Calculated properties

DD-PBE0 on HSE06 geometries gives interstitial Ti in beta-Si3N4 [P63/m] (charge +2, spin 1, about S6 symmetry, nucleus: N with 3 Si at 1.70 to 1.73 Å, 4.47 Å from the atom with the most spin, mean of 6 alike) an isotropic part of the nitrogen-14 hyperfine tensor of 0.34 MHz, a ¹⁴N dipolar HFCC A_dip (A∥ = A_iso + 2A_dip) of 0.11 MHz, a C_Q(¹⁴N) of -2.40 MHz and a net unpaired spin inside the atomic Voronoi polyhedron of 0.002 electrons. HSE06 hybrid DFT gives a silicon–vacancy defect pair (SiGa–VGa) in wurtzite gallium mononitride [P63mc, hexagonal] (charge 0, spin 1, about C1 symmetry, nucleus: N with 3 Ga at 1.91 to 1.93 Å, 3.6 Å from the atom with the most spin) (remark: the ground state is unsure) an isotropic part of the nitrogen-14 hyperfine tensor of 18.5 MHz, a ¹⁴N dipolar HFCC A_dip (A∥ = A_iso + 2A_dip) of 19.2 MHz, a C_Q(¹⁴N) of 4.15 MHz, an asymmetry parameter η of 0.01, a net unpaired spin inside the atomic Voronoi polyhedron of 0.848 electrons and a N_s↑ − N_s↓ in the atom's PAW sphere of 0.024 electrons. PBEsol on HSE06 geometries gives carbon at an interstitial site (C_i) in 2H-aluminium nitride (charge +3, spin 1/2, about C3v symmetry, nucleus: N with 4 Al at 1.85 to 1.92 Å, 4.54 Å from the atom with the most spin, mean of 3 alike) (remark: this charge is never the stable one; a lower, rearranged state exists) an isotropic part of the nitrogen-14 hyperfine tensor of 2.73 MHz, a ¹⁴N dipolar HFCC A_dip (A∥ = A_iso + 2A_dip) of 0.49 MHz, a C_Q(¹⁴N) of 0.41 MHz and a net unpaired spin inside the atomic Voronoi polyhedron of 0.010 electrons. PBEsol on HSE06 geometries predicts that a nitrogen–vacancy defect pair (NO–VO) in sinoite (disilicon dinitride oxide) (charge +2, spin 1/2, about Cs symmetry, nucleus: N with 3 Si at 1.70 to 1.73 Å, 2.78 Å from the atom with the most spin, mean of 2 alike) has an isotropic part of the nitrogen-14 hyperfine tensor of 0.96 MHz, a ¹⁴N dipolar HFCC A_dip (A∥ = A_iso + 2A_dip) of 3.08 MHz, a C_Q(¹⁴N) of -1.67 MHz and a net unpaired spin inside the atomic Voronoi polyhedron of 0.057 electrons.